Computed values

Crystal  Symmetry  System  Functional  Result
Ta₃Mo₅  No. 107  (100) surface plane, t_film = 4.5 Å  HSE06  density of states within about 0.2 eV of the Fermi energy 0.962 states/eV per atom
Ga₄BNP₄  No. 8  -  HSE06  calculated Eg^dir 1.516 eV
Zn2GeSi2O8  C2/m  Sb substituting for Si, 16.7% Sb  r²SCAN+D3(BJ)-ATM  net spin magnetization integrated over the cell 1 Bohr magnetons; highest spin magnetic moment among all atomic sites 0.212 Bohr magnetons
NbMo₂  No. 139  -  LDA  density of states within about 0.2 eV of the Fermi energy 0.489 states/eV per atom; Fermi-surface average of vF 7.637 10⁵ m/s